1. zirconium(IV) oxide (ZrO2) in Ccce, No. 68, N replacing O, 12.5% N doping, -3.6% biaxial strain in the (110) plane: AM05 net spin magnetic moment per cell 1 Bohr magnetons, highest spin moment of any atom 0.433 Bohr magnetons
2. Mg2Pd3O8 in P63mc, neutral Mg vacancy (6-fold site), 26-atom cell: SCAN (remark: doubtful: the moment doesn't fit the electron count, so bands are partly filled on this k-mesh) net spin magnetic moment per cell 0.743 Bohr magnetons, highest spin moment of any atom 0.135 Bohr magnetons
3. Al3Ga5Se8 in P3m1, No. 156, Cd replacing Al (site 2 of 3), 8.33% Cd-doped: PBE+D3(BJ) (remark: doubtful: the moment doesn't fit the electron count, so bands are partly filled on this k-mesh) net spin magnetic moment per cell 0.556 Bohr magnetons, highest spin moment of any atom 0.030 Bohr magnetons
4. Co2ZnS4 in I41/amd, No. 141, P replacing S, 1/16 substitution: DFT-HSE06 (remark: doubtful) net spin magnetic moment per cell 0.000 Bohr magnetons, highest spin moment of any atom 0.001 Bohr magnetons
5. Nb2LiNaO6 in R3, No. 146, neutral Li vacancy, supercell size: 40 atoms: DFT-PBEsol net spin magnetic moment per cell 0.971 Bohr magnetons, highest spin moment of any atom 0.071 Bohr magnetons
6. boron nitride (BN) in P-6m2, No. 187, neutral B vacancy (site 1 of 2), supercell size: 48 atoms: SCAN net spin magnetic moment per cell 3 Bohr magnetons, highest spin moment of any atom 0.611 Bohr magnetons
7. ScInGa2O6 in R3, Cd substituting for In, 1 in 4: PW91 net spin magnetic moment per cell 1 Bohr magnetons, highest spin moment of any atom 0.070 Bohr magnetons
8. AlS in P63mc, Sb substituting for S (site 1 of 4), 1 in 24: r²SCAN+D3(BJ) net spin magnetic moment per cell 1 Bohr magnetons, highest spin moment of any atom 0.197 Bohr magnetons
9. Ga3InTe4 in P3m1, No. 156, As replacing Te (site 1 of 4), 25% As-doped: DFT-HSE06 (remark: doubtful) net spin magnetic moment per cell 0.125 Bohr magnetons, highest spin moment of any atom 0.066 Bohr magnetons
10. Al4P3As in R3m, Te substituting for P (site 4 of 6), 16.7% Te: PBE+D3 (remark: doubtful) net spin magnetic moment per cell 0.000 Bohr magnetons, highest spin moment of any atom 0.000 Bohr magnetons
11. Bi2TeSe in P3m1, No. 156, I replacing Se (site 1 of 3), 1/9 substitution: PBE+D3(BJ) (remark: doubtful) net spin magnetic moment per cell 0.035 Bohr magnetons, highest spin moment of any atom 0.002 Bohr magnetons
12. Zn2CdO3 in Cmc21, No. 36, neutral Cd vacancy, supercell size: 24 atoms: r²SCAN+D4 net spin magnetic moment per cell 1.921 Bohr magnetons, highest spin moment of any atom 0.481 Bohr magnetons
13. YSc2InN4 in I4/mmm, neutral Y vacancy, 32-atom cell: DFT-PBEsol (remark: doubtful: the moment doesn't fit the electron count, so bands are partly filled on this k-mesh) net spin magnetic moment per cell 1.532 Bohr magnetons, highest spin moment of any atom 0.210 Bohr magnetons
14. GeSi5N8 in Pm, No. 6, neutral N vacancy (site 7 of 8), supercell size: 28 atoms: rVV10 (remark: doubtful) net spin magnetic moment per cell 0.497 Bohr magnetons, highest spin moment of any atom 0.063 Bohr magnetons
15. Sn2SSe3 in P2/m, No. 10, P replacing S, 1/4 substitution: PBE+D3(BJ) (remark: doubtful) net spin magnetic moment per cell 0.098 Bohr magnetons, highest spin moment of any atom 0.030 Bohr magnetons
16. GeSn3PO7 in Pmm2, No. 25, distant pair: DFT-HSE06 net spin magnetic moment per cell 2 Bohr magnetons, highest spin moment of any atom 0.409 Bohr magnetons
17. CdZn3Cl8 in R-3m, No. 166, neutral Cl vacancy (next to 1 Cd and 2 Zn), supercell size: 24 atoms: rev-vdW-DF2 (remark: doubtful: the moment doesn't fit the electron count, so bands are partly filled on this k-mesh) net spin magnetic moment per cell 0.780 Bohr magnetons, highest spin moment of any atom 0.234 Bohr magnetons
18. MgCd2Te3 in P3m1, As substituting for Te (next to 4 Cd), 1 in 12: DFT-PBE (remark: doubtful) net spin magnetic moment per cell 0.422 Bohr magnetons, highest spin moment of any atom 0.068 Bohr magnetons
19. SnSb2Te4, Bi replacing Sn in a sheet, in-plane biaxial strain ε = +1%, substitution fraction 1/4: DFT-HSE06 (remark: doubtful) net spin magnetic moment per cell 0.000 Bohr magnetons, highest spin moment of any atom 0.000 Bohr magnetons
20. Ga5CoY in P4/mmm, No. 123, neutral interstitial Co, supercell size: 28 atoms: DFT-PBEsol (remark: doubtful) net spin magnetic moment per cell 0.594 Bohr magnetons, highest spin moment of any atom 0.435 Bohr magnetons
21. tungsten sulfide selenide (WSeS) in P-6m2, No. 187, Cl replacing Se (site 1 of 2), 25% Cl-doped: PBE+D3(BJ) (remark: doubtful) net spin magnetic moment per cell 0.114 Bohr magnetons, highest spin moment of any atom 0.075 Bohr magnetons
22. AlInSc2O6 in R3, No. 146, Si replacing Al, 1/4 substitution: DFT-PBEsol (remark: doubtful) net spin magnetic moment per cell 0.230 Bohr magnetons, highest spin moment of any atom 0.007 Bohr magnetons
23. alpha-quartz BeF2 in P3121, Ga substituting for Be, 1 in 9: DFT (LDA) net spin magnetic moment per cell 1 Bohr magnetons, highest spin moment of any atom 0.425 Bohr magnetons
24. AlBN2 in P3m1, No. 156, neutral Al vacancy, 36-atom simulation cell, -1% equibiaxial strain parallel to (0001): DFT (LDA) net spin magnetic moment per cell 1.074 Bohr magnetons, highest spin moment of any atom 0.306 Bohr magnetons